Simulation summary

| Compound | System | Functional | Remark | Result |
|---|---|---|---|---|
| gaseous SnMe3(NMe2) | name: (dimethylamido)trimethyltin | B2GP-PLYP-D3(BJ)//ωB97X-D3(BJ) | not checked against measurements; the ion is at best metastable | adiabatic electron affinity -0.48 eV; vertical electron detachment energy of the anion 0.90 eV |
| gaseous MoCp2(OH)2 | name: bis(cyclopentadienyl)dihydroxomolybdenum | B2GP-PLYP-D3(BJ)//ωB97X-D3(BJ) | not checked against measurements; a ground state's spin is unsure | electron affinity (adiabatic, anion rearranged) 0.34 eV; vertical electron detachment energy of the rearranged anion 1.96 eV |
| gaseous SiMe(NC4H8) | name: methyl(pyrrolidino)silicon | PBE0-D3(BJ)//ωB97X-D3(BJ) | not checked against measurements; more diffuse functions might bind the anion more; the ion is at best metastable | adiabatic electron affinity -0.02 eV; vertical electron detachment energy of the anion 0.29 eV |
| gaseous AlMe2(OtBu) | name: (tert-butoxo)dimethylaluminium | B2GP-PLYP-D3(BJ)//ωB97X-D3(BJ) | not checked against measurements; the ion is at best metastable | adiabatic electron affinity -0.15 eV; vertical electron detachment energy of the anion 0.68 eV |
| gaseous SiFCl2Br | name: bromodichlorofluorosilane | B2GP-PLYP-D3(BJ)//ωB97X-D3(BJ) | not checked against measurements | adiabatic electron affinity 0.77 eV; vertical electron detachment energy of the anion 2.79 eV |
| gaseous NbBr | name: niobium monobromide | PBE0-D3(BJ)//ωB97X-D3(BJ) | not checked against measurements; a ground state's spin is unsure | adiabatic electron affinity 1.20 eV; vertical electron detachment energy of the anion 1.34 eV |
| gaseous Ni(CO)4 | name: tetracarbonylnickel | r2SCAN-D4//ωB97X-D3(BJ) | not checked against measurements; the ion is at best metastable | adiabatic electron affinity 0.49 eV; vertical electron detachment energy of the anion 1.26 eV |
| gaseous AlMe2(SMe2) | name: (dimethyl sulfide)dimethylaluminium | ωB97M-V//ωB97X-D3(BJ) | not checked against measurements; a ground state's spin is unsure | adiabatic electron affinity 0.50 eV |
| gaseous VS | name: vanadium monosulfide | CCSD(T)//ωB97X-D3(BJ) | not checked against measurements; a ground state's spin is unsure | adiabatic electron affinity 1.27 eV; vertical electron detachment energy of the anion 1.36 eV |
| gaseous CoMe | name: methylcobalt | ωB97M-V//ωB97X-D3(BJ) | not checked against measurements; a ground state's spin is unsure | adiabatic electron affinity 0.51 eV; vertical electron detachment energy of the anion 0.56 eV |
| gaseous TeEt2 | name: diethyltellurium | r2SCAN-D4//ωB97X-D3(BJ) | not checked against measurements; the ion is at best metastable | AEA to a weakly bound anionic complex of fragments -0.10 eV; vertical detachment energy of the anion (weakly bound fragments) 1.79 eV |
| gaseous ZnMe(SMe) | name: (methanethiolato)(methyl)zinc | PBE0-D3(BJ)//ωB97X-D3(BJ) | not checked against measurements; the ion is at best metastable | adiabatic electron affinity 0.03 eV; vertical electron detachment energy of the anion 0.96 eV |
| gaseous SiEtF3 | name: ethyltrifluorosilane | CCSD(T)//ωB97X-D3(BJ) | the ion is at best metastable; a dipole-bound anion wouldn't show in this basis | adiabatic electron affinity -1.02 eV |
| gaseous TiF2Cl | name: chlorodifluorotitanium | CCSD(T)//ωB97X-D3(BJ) | not checked against measurements; a ground state's spin is unsure | adiabatic electron affinity 1.33 eV; vertical electron detachment energy of the anion 1.84 eV |
| gaseous Fe(C6H6) | name: (benzene)iron | CCSD(T)//ωB97X-D3(BJ) | not checked against measurements; a ground state's spin is unsure | adiabatic electron affinity 0.50 eV; vertical electron detachment energy of the anion 0.56 eV |
| gaseous Sn(Me-amd) | name: (N,N'-dimethylacetamidinato)tin | ωB97M-V//ωB97X-D3(BJ) | not checked against measurements; a ground state's spin is unsure | electron affinity (adiabatic, anion rearranged) 0.06 eV |
| gaseous Rh(NMe3) | name: (trimethylamine)rhodium | ωB97M-V//ωB97X-D3(BJ) | not checked against measurements; the ion is at best metastable | adiabatic electron affinity -0.02 eV |
| gaseous H2O2 | name: hydrogen peroxide | CCSD(T)//ωB97X-D3(BJ) | not checked against measurements | electron affinity (adiabatic, anion rearranged) 1.15 eV; vertical electron detachment energy of the rearranged anion 3.03 eV |
| gaseous GeMe2(NCO) | name: (isocyanato)dimethylgermanium | ωB97M-V//ωB97X-D3(BJ) | not checked against measurements | adiabatic electron affinity 2.11 eV |
| gaseous BMe2(O2CH) | name: (formato)dimethylborane | ωB97M-V//ωB97X-D3(BJ) | not checked against measurements; the ion is at best metastable | adiabatic electron affinity -0.21 eV; vertical electron detachment energy of the anion 1.16 eV |
| gaseous Se(NHMe)2 | name: bis(methylamido)selenium | CCSD(T)//ωB97X-D3(BJ) | not checked against measurements; the ion is at best metastable | AEA to a weakly bound anionic complex of fragments -0.23 eV; vertical detachment energy of the anion (weakly bound fragments) 2.12 eV |
| gaseous GaH2(NEtMe) | name: (ethylmethylamido)dihydridogallium | B2GP-PLYP-D3(BJ)//ωB97X-D3(BJ) | not checked against measurements; the ion is at best metastable | adiabatic electron affinity -0.09 eV; vertical electron detachment energy of the anion 0.68 eV |
| gaseous SnCl2(O2CH) | name: dichloro(formato)tin | ωB97M-V//ωB97X-D3(BJ) | not checked against measurements | electron affinity (adiabatic, anion rearranged) 3.97 eV |
| gaseous Se(iPr)2 | name: diisopropylselenium | CCSD(T)//ωB97X-D3(BJ) | not checked against measurements; the ion is at best metastable | AEA to a weakly bound anionic complex of fragments -0.45 eV; vertical detachment energy of the anion (weakly bound fragments) 2.07 eV |